densified vitreous SiO$_2$, one CH4 molecule, static, min.-energy site, 1 cell, d(center–nearest atom) = 2.68 Å in pristine glass, min. contact d(H···O) = 2.35 Å by r2SCAN+rVV10 (remark: the glass is a bond-switching model) → highest harmonic eigenfrequency of the guest with the glass immobilised 3200 cm^-1, harmonic wavenumber ν̃ of the 2nd highest guest mode in a rigid glass matrix 3180 cm^-1, 3rd largest harmonic wavenumber of the guest species with the host immobilized 3160 cm^-1, ω$_{harm}$ of the guest (4th highest mode, fixed host) 3050 cm^-1, ω$_{harm}$ of the guest (5th highest mode, fixed host) 1560 cm^-1, ω$_{harm}$ of the guest (6th highest mode, fixed host) 1550 cm^-1
SiOₓ glass (x = 1.75, simulated as Si$_{40}$O$_{70}$), one H2 molecule, at the transition state in the bottleneck of one simulation cell, within a ring of 7 Si and 6 O, centered 2.45 Å from the nearest atom of the unperturbed glass, shortest contact H···O 2.58 Å by r2SCAN+rVV10 (remark: the glass is a bond-switching model) → highest harmonic eigenfrequency of the guest with the glass immobilised 4440 cm^-1, harmonic wavenumber ν̃ of the 2nd highest guest mode in a rigid glass matrix 570 cm^-1, 3rd largest harmonic wavenumber of the guest species with the host immobilized 350 cm^-1, ω$_{harm}$ of the guest (4th highest mode, fixed host) 240 cm^-1, ω$_{harm}$ of the guest (5th highest mode, fixed host) 150 cm^-1
Si$_{27}$C$_{18}$O$_{45}$H$_{54}$ model of porous organosilicate glass (SiCOH) with two methyls for every three silicon atoms, one CO2 molecule, at the transition state in the bottleneck of one simulation cell, centered 2.64 Å from the nearest atom of the unperturbed glass, shortest contact C···H 2.75 Å by r2SCAN+rVV10 (remark: the glass is a bond-switching model; one of the path's saddles is unconfirmed, so the barrier may be too low; a lower path may be missing) → highest harmonic eigenfrequency of the guest with the glass immobilised 2410 cm^-1, harmonic wavenumber ν̃ of the 2nd highest guest mode in a rigid glass matrix 1360 cm^-1, 3rd largest harmonic wavenumber of the guest species with the host immobilized 650 cm^-1, ω$_{harm}$ of the guest (4th highest mode, fixed host) 640 cm^-1, ω$_{harm}$ of the guest (5th highest mode, fixed host) 50 cm^-1, ω$_{harm}$ of the guest (6th highest mode, fixed host) 50 cm^-1
a-C:H with a hydrogen content of 36 at.% (simulation cell C$_{96}$H$_{54}$), one CH4 molecule, at one cell's bottleneck, in a ring of 17 C atoms, centred 1.57 Å from the nearest atom of the undisturbed glass, closest contact H to H 1.51 Å, at the transition state by r2SCAN+rVV10 (remark: the glass is a bond-switching model; a lower path may be missing) → ω$_{harm}$ of the guest (13th highest mode, fixed host) 230 cm^-1, ω$_{harm}$ of the guest (14th highest mode, fixed host) 160 cm^-1